perovskite SrTiO3 with 1 Al for Ti and 1 F for O in 4 formula units, lowest arrangement found, stress-free, space group P4, pseudocubic axes a ≤ b ≤ c, single domain at 0 K and fixed strain / r²SCAN+rVV10 with PBEsol's Born charges and ε∞ (remark: this method missed its lab check; the cell is polar, so this may be a frozen ferroelectric's response; omits the quantum motion that keeps real SrTiO3 non-polar) / dielectric constant along b between fields of ±1 MV/cm 83.5 / induced polarisation along the b axis at 1 MV/cm 7.31 μC/cm² / energy-storage density W at E = 1 MV/cm (E ∥ b) 3.37 J/cm³
perovskite SrTiO3 supercell of 4 formula units with 1 Ti replaced by Al and another 1 by Nb, lowest arrangement found, stress-free, space group P4/m, pseudocubic axes a ≤ b ≤ c, single domain at 0 K and fixed strain / DFT-LDA (remark: the same calculation in r2SCAN+rVV10 missed its lab check; omits the quantum motion that keeps real SrTiO3 non-polar) / large-signal permittivity along c over ±1 MV/cm 78.9 / induced polarisation along the c axis at 1 MV/cm 6.90 μC/cm² / ESD at 1 MV/cm along c 3.16 J/cm³